{"formula": "bare TiN(100)", "case": "bis(cyclopentadienyl)dihydridomolybdenum adsorbed on a full inhibitor layer of butanethiol (bound by BuSH → C4H9S* + ½ H2; 5.6 per nm²), less one molecule per cell,, 1.78 nm² cell", "xc": "r2SCAN+rVV10", "remark": "the reference layer relaxed to a lower form", "shortest distance from the molecule's H to an inhibitor's H [Å]": 2.24, "height of the precursor's Mo above the undisturbed layer's top heavy atom [Å]": 3.1, "net Bader charge of the adsorbed molecule [e]": 0.03}
{"formula": "α-quartz SiO2(0001) with 9.7 geminal silanols per nm²", "case": "etch step (*O)2SiF2 + CF2(g) → (*O)SiF2-CF2-*O (CF2 inserting into the Si-O back bond), 1.44 nm² cell", "xc": "transition-state theory on r2SCAN+rVV10", "remark": "this method missed its lab check on barriers; a higher saddle may lie on the way", "log10 of the rate of crossing the barrier in s⁻¹ (from the gas at 1 Torr, per free site, 25 °C)": -11.0, "log10 of the rate of crossing the barrier in s⁻¹ (from the gas at 1 Torr, per free site, 250 °C)": -6.2, "log10 of the rate of crossing the barrier in s⁻¹ (from the gas at 1 Torr, per free site, 600 °C)": -3.5, "log10 of the rate constant of crossing the barrier in s⁻¹ (from the adsorbed state, 25 °C)": -7.8, "log10 of the rate constant of crossing the barrier in s⁻¹ (from the adsorbed state, 250 °C)": 0.1, "log10 of the rate constant of crossing the barrier in s⁻¹ (from the adsorbed state, 600 °C)": 4.3}